compound	space group	method	result
Ca₅B₃O₉F	Cm	r2SCAN shifted to the HSE06 gap	refractive index at 589 nm at 15° to the c axis 1.64; refractive index along the b axis at 589 nm 1.67; refractive index at 589 nm in a direction 26° from the a axis 1.68
Ca₂KCs₃F₉	P3̄m1	hybrid DFT (HSE06)	theoretical single-spin-channel band gap 9.03 eV
NbLi₇O₆	R3	hybrid DFT (HSE06)	theoretical min. direct gap 5.61 eV; theoretical SOC-corrected band gap 5.35 eV
NiSbS	P2₁/c	DFT (r2SCAN)	DOS at EF 0.41 per eV per atom
Al₃V₄Ti₂	C2/m	DFT (r2SCAN)	(ρλ)_max (worst transport axis) 62.3 ×10⁻¹⁶ Ω m²
InPt₅Mg₄	P4/mmm	DFT (r2SCAN)	DOS at EF 0.24 per eV per atom
Ta₉Ni₂S₆	P6̄2m	DFT (r2SCAN)	ε2^inter(0.5 eV) 40; ε2^inter(0.75 eV) 27; ε2^inter(1 eV) 23; ε2^inter(1.25 eV) 24; ε2^inter(1.5 eV) 22; ε2^inter(2 eV) 19
AlGaCuTa	Pmmm	DFT (r2SCAN)	elastic constant C44 109 GPa; elastic constant C55 88.4 GPa; elastic constant C66 103 GPa
Zn₂Ni₃Sc₂	R3̄m	DFT (r2SCAN)	average partial charge on scandium by Bader partitioning 1.51 e; average partial charge on nickel by Bader partitioning -0.92 e; average partial charge on zinc by Bader partitioning -0.12 e
PdRhTa₂	I4/mmm	DFT (r2SCAN)	(ρλ)_max (worst transport axis) 7.56 ×10⁻¹⁶ Ω m²
ErTbTl₂Se₄	P2/m	r2SCAN+rVV10	hole effective mass perpendicular to the ab plane 0.16 mₑ; b-axis hole mass mh,b 0.45 mₑ; a-axis hole mass mh,a 0.45 mₑ
Zn₆Au₅Ni	Immm	DFT (r2SCAN)	λ at the reflectance dip 530 nm; reflectance at the dip 58 %
C₈H₃₂N₄O₁₆P₄	P1̄	r2SCAN+rVV10	average partial charge on carbon by Bader partitioning 0.29 e; average partial charge on hydrogen by Bader partitioning 0.33 e; average partial charge on phosphorus by Bader partitioning 3.85 e; average partial charge on oxygen by Bader partitioning -1.49 e; average partial charge on nitrogen by Bader partitioning -1.15 e
MoGaO₄	I4₁md	r2SCAN+U	elastic constant C11 409 GPa; elastic constant C12 81.6 GPa; elastic constant C13 161 GPa; elastic constant C33 362 GPa; elastic constant C44 118 GPa; elastic constant C66 58.7 GPa
PtPd₄MgSb	P4/mmm	DFT (r2SCAN)	(ρλ)_max (worst transport axis) 20.7 ×10⁻¹⁶ Ω m²
HfK₂Se₃	C2/m	r2SCAN+rVV10	theoretical min. direct gap 2.50 eV; theoretical SOC-corrected band gap 2.20 eV